Computed values

Q: What does DFT (PBEsol) give for a (0001) film of Gd2O3 (about 12 Å thick, with S for the outermost O)?
A: The net spin moment is 2.80 μ_B/atom.